According to rev-vdW-DF2//r2SCAN+rVV10, the etch step F2(g) → F (on a further Si) + F (on the site's neighbour Si), with none of the surface's bonds parted (the first reaction of F2 near the Si-Si back bond of (*Si)2(*SiH)SiH; doped with P; P in place of a subsurface Si, two bonds from the site) on hydrogen-passivated Si(100)-2×1 surface with one hydrogen atom on each dimer atom (1.18 nm² cell) (remark: not checked against measurements; a state is metallic, and so sensitive to the k-mesh; for very heavy doping, and the dopant's effect is uncertain by about 0.1 eV) has a ΔE_rxn from isolated reactants to product of -5.23 eV. According to DLPNO-CCSD(T)/CBS//B3LYP-D4 plus ωB97M-V/SMD solvation, the SiF3-CH2Cl cluster (modelling a low-k film, as deposited or after a plasma) undergoing Si-C bond cleavage by OH⁻ in water (3 further explicit waters, etchant at 1 mol/L, associative path) (remark: this method missed its lab check; the change with temperature is unreliable) has a log₁₀(k_TST/s⁻¹) per bond (80 °C, [etchant] = 1 M) of -7.2. According to HSE06 on r2SCAN geometries, a Ga atom (bonded to 4 O; 3.39 Å from the defect) at interstitial H (charge -1; as a hydroxyl; nearest metals Ga at 2.4 Å, Ga at 2.5 Å, Ga at 2.6 Å, Ga at 2.8 Å and Zn at 3.0 Å) in amorphous Ga-Zn oxide (Ga:Zn = 2:1) (remark: such values missed their lab check; a learned potential made the glass; metals trap two of the electrons; includes a lasting rearrangement of the glass) has a gallium-71 quadrupolar coupling C_Q of 12.3 MHz. According to DFT-HSE06, the oxygen–silicon complex (O_P–Si_Ga) in cubic GaP (charge -1, spin 1/2, about C1 symmetry, nucleus: P with 4 Ga at 2.35 to 2.57 Å, 5.22 Å from the atom with the most spin) (remark: this charge is never the stable one; the isotropic part lacks core polarization) has a weakest principal phosphorus-31 hyperfine coupling of 306 MHz, an intermediate-magnitude principal value of the ³¹P hyperfine tensor of 315 MHz and a largest-magnitude principal value of the ³¹P hyperfine tensor of 340 MHz. According to DFT-r2SCAN, phosphorus trapped by the molybdenum vacancy in Mo3Al [Pm-3n] (P next to 11 Mo and 1 Al, one Al atom moved from its own site to a site of Mo) (remark: not checked against measurements) has an interstitial P–vacancy binding energy without zero-point correction (positive = attractive) of 6.82 eV and an interstitial P–vacancy binding energy including zero-point energy (positive = attractive) of 6.86 eV. At the PBE0-D3(BJ)/SMD//B3LYP-D4 with no outer waters level, the aqueous conversion of [Co(C6H6NO6)(H2O)2]⁻ (distorted octahedral, quartet, ligand bound by 1 amine N and 3 carboxyl O) to [Co(C6H6NO6)(H2O)]⁻ (trigonal bipyramidal, quartet, ligand bound by 1 amine N and 3 carboxyl O) (balanced by liquid water; ligand, in any protonation state: nitrilotriacetate) (remark: not checked against measurements) shows a ΔG° at 25 °C of -11.5 kJ/mol. At the r2SCAN + Kubo-Greenwood on PBEsol geometries level, randomly located aluminum vacancy defects (V_Al) in Ni3Al [Pm-3m] (5.8 per 100 lattice sites, or 23% of the Al sites, begun with parallel moments, atoms at rest, averaged over directions) (remark: spin-orbit coupling, which is left out, would probably raise it; any ferromagnetism of this host is weak, and may not be real; this functional tends to overestimate metals' moments) shows a spin-up residual resistivity (spin parallel to the initial moments) of 52 μΩ-cm and a spin-resolved residual resistivity for spin opposite to the starting magnetization of 68 μΩ-cm. According to DFT-HSE06, manganese at the aluminum position (Mn_Al) in wurtzite AlN [P6_3mc] (charge 0, spin 2, about C3v symmetry, nucleus: Mn with 4 N at 1.91 to 1.99 Å, part of the defect and with the most spin) (remark: transition-metal guests' couplings missed their lab check; the orbital term is left out, and may be large) has an isotropic hyperfine constant a of ⁵⁵Mn of -101 MHz and a ⁵⁵Mn anisotropic hyperfine coupling b (A∥ = a + 2b) of -31.9 MHz. According to DFT-PBEsol, a perovskite BaTiO3 supercell of 8 formula units with 1 Ti replaced by Al and another 1 by Nb (lowest arrangement found, stress-free, space group Cm, pseudocubic axes a ≤ b ≤ c) (remark: not checked against measurements; includes local shifts around the defects) has a mean Ti polar displacement along the a axis of 0.061 Å, a mean polar off-centring of titanium along the b axis of 0.061 Å and an avg. Ti polar shift ∥ c of 0.097 Å. According to DD-r2SCAN + one-dimensional multiphonon theory with HSE06 coupling, the beryllium–vacancy complex (Be_Ga–Va_N) in α-GaN (net spin 1 μB at charge +1 and 0 μB at charge 0) (remark: one charge is never the lowest (negative U); other routes probably dominate; such values missed their lab check badly, and real capture can be far faster) has a direct multiphonon electron capture cross-section at room temperature, charge state +1 of 2.2e-19 cm². At the PBEsol ΔSCF on r2SCAN+rVV10 geometries level, a surface Co atom (bonded to 9 Co, and to N of the adsorbate; 0.2 Å above the adsorbate-free surface's top heavy atom) beside reacted SiMe3(NHSiMe3) (split into C5H16NSi2 (on Co) and CH3 (on Co)) on clean (0001) surface of cobalt (coverage 0.68 per nm²) (remark: its lab check passed, but had no case like this; its calibration, in a metal, may not carry over; other products may be lower; about the mean of a spin-split line) shows a Co 2p3/2 core-level binding energy (CLBE, Fermi-level reference, aligned to one measured peak) of 778.22 eV. According to PBEsol on r2SCAN geometries, osmium diffusing by the vacancy mechanism in Nb2N [P-31m] (on Nb's site, paired with a vacancy of Nb) (remark: not checked against measurements) has an impurity–vacancy binding energy (positive if attractive) of 0.52 eV. At the DFT-PBEsol level, wurtzite Zn0.67Mg0.33O with Ca on 16.7% of the cation sites (stress-free, one quasi-random Zn24Mg16Ca8O48 cell, uniform polarization reversal through the layered hexagonal structure) (remark: the same calculation in r2SCAN+rVV10 missed its lab check; probably an upper bound; real films switch at far lower fields) shows an Ec (intrinsic, max. path slope, forward) of 7.4 MV/cm and an intrinsic coercive field from the maximum slope of the switching path, backward of 8.0 MV/cm. At the optB86b-vdW on r2SCAN geometries level, iron diffusing by the vacancy mechanism in MoSi2 [I4/mmm] (on Mo's site, paired with a vacancy of Mo) (remark: not checked against measurements; may not be converged with the cell's size) shows an impurity–vacancy binding energy (positive if attractive) of 0.09 eV. At the r2SCAN+rVV10 level, the silylating agent trimethylchlorosilane adsorbed on unpassivated copper (110) (coverage 0.93 per nm², intact) shows a q_ads (Bader, net) of -0.01 e and an adsorbate-induced work-function shift, Δφ of -1.03 eV. According to HSE06 on r2SCAN geometries, an H atom (of a hydroxyl; nearest O at 0.973 and 2.26 Å; its O has Zn at 2.25 Å (which has 4 O), In at 2.25 Å (4 O), In at 2.40 Å (6 O)) at interstitial H (charge -1; as a hydroxyl; nearest metals Zn at 2.5 Å, Zn at 2.7 Å, In at 2.8 Å, In at 2.8 Å and In at 2.9 Å) in non-crystalline In-Zn oxide of metal composition In:Zn = 5:1 (remark: such values missed their lab check, which had only other elements; a learned potential made the glass; it may ionize in a larger cell; metals trap two of the electrons, and in HSE06 such forms are almost never as stable as charge +1) has a ²H NMR quadrupolar coupling parameter C_Q of 0.285 MHz and a η (EFG) of 0.03. At the r2SCAN+rVV10 level, ferroelectric orthorhombic (Pca2_1) Hf0.5Zr0.5O2(111) sandwiched between short-circuited Ir(111) electrodes (6 cation planes thick, ordered alloy, fcc Ir strained to fit the film, abrupt single-domain model, polarization counted from cubic fluorite, with 1 O added for each outermost cation at its top interface, polarized toward the top interface, at the interface that the polarization points toward) (remark: not checked against measurements) shows an areal number density of film Zr to electrode Ir contacts of 11.0 per nm², a minimum distance between Zr in the film and Ir in the electrode of 3.57 Å and an average Zr(film)–Ir(electrode) bond length of 3.64 Å. According to PBEsol ΔSCF on r2SCAN geometries, the germanium–hafnium complex (Ge_Zr–Hf_Zr) in m-ZrO2 (charge 0, atom: Ge with 6 O at 1.86 to 2.19 Å, part of the defect) (remark: such values missed their lab check) has a Ge 2p binding energy minus that of germanium substituting for zirconium in charge state 0 of 0.01 eV. According to r2SCAN+rVV10//rev-vdW-DF2, Si2H6 on Mo(321) with 10.8 preadsorbed F atoms per nm² (1.11 nm² cell) (remark: a rough estimate, and no saddle; the path's top lies elsewhere) has an energy required to push the molecule through the adsorbed layer, relative to the gas of 0.20 eV. According to r2SCAN on HSE06 geometries, the boron–phosphorus complex (B_C–P_Si) in 4H-SiC [P6_3mc] (4H polytype, charge +1, spin 1/2, on the quasi-cubic site of C and the quasi-cubic site of Si, about C1 symmetry, nucleus: B with 1 P at 1.87 Å and 3 Si at 1.95 to 2.02 Å, part of the defect and with the most spin) has an e²qQ/h for ¹¹B of 1.23 MHz and a site spin magnetisation (Voronoi-cell integration) of 0.268 electrons. According to LC-ωPBE-D3(BJ)/SMD//B3LYP-D4, the aqueous cleavage of the Si-Si bond of SiF3-SiH2PH2 (a cluster model of phosphorus-doped silicon) by F⁻ (3 further explicit waters, etchant at 1 mol/L, associative path) (remark: this method missed its lab check; the change with temperature is unreliable) has a log₁₀(k_TST/s⁻¹) per bond (80 °C, [etchant] = 1 M) of 0.2. At the optB86b-vdW on r2SCAN geometries level, interstitial V in IrO2 [P42/mnm] (remark: not checked against measurements) shows a heat of solution of V from bulk vanadium of -0.08 eV. According to PBEsol on rescaled r2SCAN geometries, helium trapped by the silicon vacancy in Pd2Si [P-62m] (the lowest of the inequivalent Si sites, He next to 9 Pd, including the vacancy's formation, He taken from He gas, removed Si referred to the pure element) (remark: not checked against measurements) has an E_sol (no ZPE) of 4.23 eV and a zero-point-corrected dissolution energy (zero-point term from r²SCAN) of 4.29 eV. At the optB88-vdW on rev-vdW-DF2 geometries level, an ordered monolayer of the phosphonic acid C8H19O3P (R-PO(OH)2 → RPO3H* + ½ H2, R = octyl) on bare θ-TaN(0001), ending in Ta (3.84 molecules per nm², 2 per cell) (remark: not checked against measurements; noisy by about 0.05 eV) shows a bare-surface work function Φ0 of 5.26 eV.